Computed values

Q: What does SOGGA give for the (100) facet of AuNb8 (space group I4/mmm, tetragonal) (thickness t = 9.7 Å)?
A: The electron work function is 3.82 eV.

Task: estimate the PBEsol result for the (001) facet of IrV11 (space group Immm, orthorhombic) (thickness t = 6.2 Å).
Answer: electron work function 4.85 eV

Task: estimate the LDA result for the (010) facet of AgAl3Ga2 (space group C2/m, monoclinic) (thickness t = 13.0 Å).
Answer: electron work function 4.16 eV

Task: estimate the LDA result for the (110) surface of MgCoAs (space group Pnma) (10.1 Å film).
Answer: electron work function 3.99 eV

Q: What does PBEsol give for the (11-20) facet of HfN4NbZr2 (space group R-3m, rhombohedral) (thickness t = 8.0 Å)?
A: The electron work function is 3.29 eV.

Q: What does HSE06 give for the (101) facet of LaPd4Sn2 (space group I4/mcm, tetragonal) (thickness t = 8.8 Å)?
A: The electron work function is 3.98 eV.

Task: estimate the HSE06 result for the (11-20) facet of PtB (platinum monoboride) (space group P-3m1, trigonal) (thickness t = 4.6 Å) (remark: doubtful).
Answer: electron work function 5.23 eV

Task: estimate the r2SCAN result for the (100) facet of Hf3Te (space group I-4, tetragonal) (thickness t = 11.1 Å).
Answer: electron work function 3.49 eV

Q: What does MVS give for the (110) facet of AgCa2 (space group Pnma, orthorhombic) (thickness t = 7.1 Å)?
A: The electron work function is 2.91 eV.

Task: estimate the MS1 result for the (100) facet of Al8In (space group I4/mmm, tetragonal) (thickness t = 4.4 Å).
Answer: electron work function 4.29 eV

Q: What does PBEsol give for the (100) facet of CoGe2Ti (space group P4/nmm, tetragonal) (thickness t = 9.2 Å)?
A: The electron work function is 4.49 eV.

Q: What does HSE12 give for the (010) surface of ScZrGa4 (space group Imm2) (6.6 Å film)?
A: The electron work function is 4.32 eV.

Task: estimate the r2SCAN+SOC result for the (001) facet of C4Hf5N (space group I4/m, tetragonal) (thickness t = 6.9 Å).
Answer: electron work function 3.31 eV

Task: estimate the vdW-DF-cx result for the (100) facet of Ag2Ca3 (space group P4/mbm, tetragonal) (thickness t = 12.0 Å).
Answer: electron work function 3.02 eV

Q: What does r2SCAN give for the (001) facet of θ-CuGa2 (space group P4/mmm, tetragonal) (thickness t = 17.3 Å)?
A: The electron work function is 4.80 eV.

Q: What does r2SCAN+rVV10 give for the (110) facet of ordered NbW0.5Mo0.5 (space group P4/mmm, tetragonal) (thickness t = 4.5 Å)?
A: The electron work function is 4.54 eV.

Task: estimate the PBEsol result for v_Co[0] in a sheet of AlCl6Co (32-atom supercell).
Answer: electron work function 7.20 eV

Task: estimate the HSE06 result for the (110) facet of InPdPtZr (space group F-43m, cubic) (thickness t = 6.9 Å).
Answer: electron work function 4.05 eV

Task: estimate the HSE06 result for the (110) facet of CoNi4Pt2 (space group C2/m, monoclinic) (thickness t = 10.0 Å).
Answer: electron work function 4.25 eV

Q: What does PBEsol give for the (100) facet of HfPt7 (space group I4/mmm, tetragonal) (thickness t = 5.9 Å)?
A: The electron work function is 5.31 eV.

Task: estimate the r2SCAN+SOC result for the (11-20) surface of TiNb2Ru3 (space group P-3m1) (6.6 Å film).
Answer: electron work function 4.57 eV

Task: estimate the r2SCAN result for the (100) surface of MnFe2Ni3 (space group P4/nmm) (3.5 Å film).
Answer: electron work function 4.28 eV

Task: estimate the HISS result for the (001) surface of Mo2C (space group Pnnm) (10.5 Å film).
Answer: electron work function 4.60 eV
When Mo2C (phase not stated) is measured, the work function is 4.74 eV.

Task: estimate the r2SCAN result for the (101) facet of Nb2Ta5 (space group I4/mmm, tetragonal) (thickness t = 9.7 Å).
Answer: electron work function 3.69 eV

Task: estimate the r2SCAN result for the (010) facet of IrSi2Y2 (space group C2/m, monoclinic) (thickness t = 4.2 Å).
Answer: electron work function 3.34 eV

Q: What does PBEsol give for Ge_Sb in a sheet of Bi2Ga2Sb2Te9 (1 out of 4)?
A: The electron work function is 4.91 eV.

Q: What does HSE06 give for W substituting for Nb (13-fold site) in a sheet of Nb2Se (1 in 16) (remark: doubtful)?
A: The electron work function is 3.96 eV.

Q: What does r2SCAN+rVV10 give for the (110) facet of InNb5 (space group P4/mmm, tetragonal) (thickness t = 4.8 Å)?
A: The electron work function is 4.55 eV.

Task: estimate the r2SCAN result for the (110) facet of CuRh4Zr5 (space group P4/mmm, tetragonal) (thickness t = 9.3 Å).
Answer: electron work function 3.82 eV

Q: What does vdW-DF-cx give for an ultrathin sheet of CuNb2Se6 (space group C2/m, monoclinic) (2 ML)?
A: The electron work function is 5.18 eV.

Task: estimate the r2SCAN result for the (11-20) surface of RhCo5Ni (space group R3m) (5.0 Å film).
Answer: electron work function 4.43 eV

Q: What does r2SCAN+SOC give for the (110) surface of W2Mo3 (space group I4/mmm) (6.7 Å film)?
A: The electron work function is 4.81 eV.